{"formula": "amorphous SiO₂ surface bearing 4.1 OH per square nanometre", "case": "etch step (*O)2Si(OH)2 + H2O(g) → (*O)Si(OH)3 + *OH (H2O breaking the Si-O back bond), at a site where one Si atom starts bonded to O at 1.60, O at 1.63, O at 1.64, O at 1.64 Å, 1.45 nm² cell", "xc": "r2SCAN+rVV10", "remark": "one patch of a glass that a learned potential made; one site of one small amorphous model; the surface is metastable, as it has a lower form", "zero-point energy contribution to the activation energy from the adsorbed state [eV]": -0.05, "ΔZPE of the transition state relative to the separated reactants [eV]": 0.04, "zero-point correction to the adsorption energy before reaction [eV]": 0.09}
{"formula": "gaseous BCl2(NH3)⁺", "case": "singlet, cation of: amminedichloroboron", "xc": "ωB97X-D3(BJ)", "ZPE correction [eV]": 1.285, "lowest harmonic frequency [cm⁻¹]": 9, "highest normal-mode frequency (harmonic) [cm⁻¹]": 3507}
{"formula": "reaction Ru(Me-amd)* + H* → Ru* + HMe-amd* on Ru(10-15)", "case": "HMe-amd: N,N'-dimethylacetamidine, Me-amd: N,N'-dimethylacetamidinate", "xc": "RPBE//rev-vdW-DF2", "remark": "the saddle is only one stage's, and another may be higher; DFT didn't follow the whole path", "activation energy relative to the separately adsorbed reactants [eV]": 2.15}
{"formula": "sinoite (disilicon dinitride oxide)", "case": "(Va(N)–Al(Si)) defect complex, charge -1, spin 1/2, about C1 symmetry, nucleus: O with 2 Si at 1.62 to 1.65 Å, 3.69 Å from the atom with the most spin", "xc": "DFT-HSE06", "¹⁷O A-tensor eigenvalue of smallest magnitude [MHz]": -32.5, "principal component of A(¹⁷O) with the second-largest magnitude [MHz]": -33.1, "largest-magnitude principal value of the ¹⁷O hyperfine tensor [MHz]": -41.6, "core-polarization contribution to the ¹⁷O isotropic hyperfine coupling constant [MHz]": 1.38}
{"formula": "amorphous indium gallium zinc oxide with an atomic ratio of In:Ga:Zn = 2:2:1", "case": "Ga atom (bonded to 4 O; 3.48 Å from the defect) at interstitial H (charge -1; as H on metal; nearest metals Ga at 1.6 Å, In at 2.7 Å, Zn at 2.8 Å, In at 3.1 Å and Ga at 3.5 Å)", "xc": "HSE06 on r2SCAN geometries", "remark": "such values missed their lab check; a learned potential made the glass; usually not the lowest form at this charge; includes a lasting rearrangement of the glass", "⁷¹Ga quadrupolar coupling constant C_Q [MHz]": 22.4}
{"formula": "TiCl₄ on free-standing monolayer MoS₂ with 1/16 of the top-layer S atoms removed", "case": "coverage 0.72 per nm², intact", "xc": "ωB97M-V//r2SCAN+rVV10", "remark": "not checked against measurements", "adsorption energy (negative if bound) [eV]": -0.59}
{"formula": "freestanding (110)-oriented Hf₀.₅Zr₀.₅O₂ thin film 8 cation layers thick, cut from the ferroelectric orthorhombic Pca2_1 phase", "case": "polar axis c, Hf and Zr in alternate planes, with 1 HCl taken up on each face per 37 Å² cell", "xc": "r2SCAN on r2SCAN+rVV10 geometries", "remark": "not checked against measurements", "E_surf (mean of both faces, relative to the crystal and free HCl at 0 K) [J/m²]": 0.57, "energy with respect to the bulk monoclinic (P21/c) phase and isolated HCl at 0 K [meV per cation]": 220.6, "energy of the parent bulk crystal relative to the bulk monoclinic (P21/c) phase [meV per cation]": 55.3, "binding energy per adsorbed HCl relative to the pristine film (negative for favorable binding) [eV]": -2.636}
{"formula": "(100) 180° domain wall in orthorhombic Pca21 HfO₂", "case": "with the tetragonal pattern kept and the polar layers shifted by half a cell, at -3% biaxial strain across the polar axis", "xc": "r2SCAN+rVV10", "remark": "not checked against measurements", "computed electronic band gap (of a single domain, on the supercell's k-mesh) [eV]": 4.89, "computed electronic band gap (with the walls, on the supercell's k-mesh) [eV]": 4.83, "ΔEv (relative to single domain) [eV]": 0.07, "CBM relative to the single-domain CBM [eV]": 0.01}
{"formula": "adsorbed atomic Cl on Al-terminated Al₃Ti(110)", "xc": "RPBE//rev-vdW-DF2", "remark": "the same calculation in rev-vdW-DF2 missed its lab check on binding energies", "adsorption free energy in the harmonic approximation at 200 °C and 10 Pa [eV]": -2.36, "adsorption free energy in the harmonic approximation at 300 °C and 10 Pa [eV]": -2.16, "adsorption free energy in the harmonic approximation at 400 °C and 10 Pa [eV]": -1.96}
{"formula": "an isolated pair of neutral Ru and Lu atoms", "case": "lowest electronic state found, classical scattering by the repulsive part of the potential, by centre-of-mass energy", "xc": "scalar-relativistic LDA", "remark": "not checked against measurements", "transport cross section at 100 eV [Å²]": 4.52, "transport cross section at 300 eV [Å²]": 3.10, "transport cross section at 1000 eV [Å²]": 1.87, "transport cross section at 3000 eV [Å²]": 1.06}
{"formula": "amorphous indium gallium zinc oxide with an atomic ratio of In:Ga:Zn = 3:2:1", "case": "In atom (neighbours O at 2.04, 2.07, 2.07 and 2.08 Å; nearest metal Ga at 3.34 Å; 4.24 Å from the defect) at an O vacancy holding one H (charge 0; as H on metal; the missing O was bonded to 3 In; nearest metals In at 2.0 Å, In at 2.3 Å, In at 2.5 Å, In at 3.0 Å and In at 3.5 Å)", "xc": "DFT-r2SCAN", "remark": "a learned potential made the glass; it may ionize in a larger cell; this form is never the stable one in HSE06", "s-orbital spin population in the atom's PAW sphere [electrons]": 0.003, "p contribution to the atom's net spin in its projector augmented-wave (PAW) sphere [electrons]": 0.000, "d component of the site-projected spin magnetisation (PAW sphere) [electrons]": 0.000}
{"formula": "gaseous SiH", "case": "name: silylidyne radical", "xc": "ωB97M-V//ωB97X-D3(BJ)", "adiabatic ionization potential [eV]": 7.73, "adiabatic electron affinity EA_ad [eV]": 1.13}
{"formula": "wz-Zn₀.₆₇Mg₀.₃₃O with Hf and compensating vacancies on 2.08% and 2.08% of the cation lattice sites, respectively", "case": "stress-free, one quasi-random Zn30Mg16HfO48 cell, single domain", "xc": "DFT (LDA)", "remark": "the same calculation in r2SCAN+rVV10 missed its lab check", "33 component of the piezoelectric strain tensor d [pm/V]": 30.5, "31 component of the piezoelectric strain tensor d [pm/V]": -12.1, "15 component of the piezoelectric strain tensor d [pm/V]": -10.1, "clamped-film piezoelectric coefficient d33,f along c [pm/V]": 12.62}
{"formula": "Sc(SH)₃⁻(g) → Sc(SH)₂(g) + SH⁻(g)", "xc": "ωB97M-V//ωB97X-D3(BJ)", "remark": "not checked against measurements", "dissociation energy at 0 K [eV]": 3.19}
{"formula": "a free-standing (100) film of 6 cation layers cut from rutile (P42/mnm) TiO2", "case": "2×2 cell, with 3 NH3 taken up on each face per 54 Å² cell", "xc": "one-shot HSE06 on r2SCAN+rVV10 orbitals and geometries", "remark": "not checked against measurements", "E_surf (mean of both faces, relative to the crystal and free NH3 at 0 K) [J/m²]": 0.06, "binding energy per adsorbed NH₃ relative to the pristine film (negative for favorable binding) [eV]": -0.780}
{"formula": "amorphous ternary oxide containing indium and zinc in a mole ratio of 1 to 3", "case": "O atom (bonded to 2 In and 2 Zn; 3.17 Å from the defect) at interstitial H (charge -1; as a hydroxyl; nearest metals Zn at 2.6 Å, In at 2.7 Å, In at 2.8 Å, Zn at 2.9 Å and Zn at 2.9 Å)", "xc": "DFT-r2SCAN", "remark": "not checked against measurements; a learned potential made the glass; it may ionize in a larger cell; metals trap two of the electrons, and in HSE06 such forms are almost never as stable as charge +1; without the cell's charged background, about 0.2 eV higher per unit of positive charge; with the core hole its sign may differ", "initial-state ΔBE(O 1s) vs. the O mean in the defect-free film [eV]": 0.47, "initial-state chemical shift of the O 1s XPS binding energy from the same atom's defect-free value [eV]": -0.01}
{"formula": "amorphous InGaZnO₄ surface with OH at an areal density of 6.9 nm⁻²", "case": "C atom (bonded to 3 H and C; one of 2 alike) of intact adsorbed iPrOH, coverage 0.86 per nm²", "xc": "r2SCAN+rVV10", "remark": "one small patch, and a learned potential made the glass; the surface is metastable, as it has a lower form", "bond distance R(C–H) [Å]": 1.09, "r(C-C) [Å]": 1.51, "vertical position with respect to the top non-H surface atom prior to adsorption [Å]": 1.0}
{"formula": "HCl-mediated Si–N bond cleavage in the SiF₃-NHSiH₃ cluster model of SiN_x in water", "case": "3 further explicit waters, etchant at 1 mol/L, its parts already together, associative path", "xc": "LC-ωPBE-D3(BJ)/SMD//B3LYP-D4", "remark": "this method missed its lab check; the change with temperature is unreliable; ωB97M-V's Si-N barriers are far below those from measured etch rates", "log10 of the Eyring rate constant per bond (s⁻¹) at 80 °C and 1 M preassociated etchant": 2.2}
{"formula": "zincite (zinc(II) oxide)", "case": "(N(O)–Cu(Zn)) defect complex, charge +2, spin 1, about Cs symmetry, nucleus: O with 4 Zn at 1.92 to 2.02 Å, 3.93 Å from the atom with the most spin", "xc": "PBEsol on HSE06 geometries", "¹⁷O quadrupolar coupling constant CQ [MHz]": -0.52, "spin density integrated over the atom's Voronoi cell [electrons]": 0.002}
{"formula": "gas-phase dissociation GeMe3(vinyl) → GeMe2(vinyl) + CH3", "xc": "B2GP-PLYP-D3(BJ)//ωB97X-D3(BJ)", "remark": "not checked against measurements", "bond strength (BDE, 0 K) [eV]": 3.34}
{"formula": "nitrogen substituting for oxygen in amorphous indium gallium zinc oxide (In:Ga:Zn = 1:2:1)", "case": "at an O site originally bonded to Ga at 1.88 Å, Ga at 1.93 Å, Ga at 1.98 Å", "xc": "HISS", "remark": "a learned potential made the glass; not checked against measurements, and a related check on crystals missed; a single hole may be bound too weakly; one site in one model", "charge-state transition level (+1/0) under the CBM [eV]": 1.34, "charge-state transition level (+1/0) referenced to the VBM [eV]": 2.25}
{"formula": "CF₃⁻ formation from gaseous SnH₃(CF₃) by electron-induced ion-pair dissociation, leaving SnH₃⁺", "xc": "r2SCAN-D4//ωB97X-D3(BJ)", "remark": "not checked against measurements", "thermochemical threshold at 0 K [eV]": 8.83}
{"formula": "reaction Rh(EtCp)(CO)2(g) → Rh(s) + 23/4 C(s) + CO2(g) + 9/4 CH4(g)", "xc": "rev-vdW-DF2", "remark": "this method missed its lab check, putting depositions too far uphill", "electronic energy change of the reaction, ΔE [eV]": -3.59, "Gibbs free energy of reaction at 200 °C and 1 bar partial pressure of each gas [eV]": -4.76, "Gibbs free energy of reaction at 300 °C and 1 bar partial pressure of each gas [eV]": -4.98, "Gibbs free energy of reaction at 400 °C and 1 bar partial pressure of each gas [eV]": -5.18}
{"formula": "CH₃NCHC(CH₂)O adsorbed on Ni-terminated δ-Ni₂Si(100) (axes b < a < c)", "xc": "rev-vdW-DF2", "maximum C–N bond distance in the adsorbate [Å]": 1.48}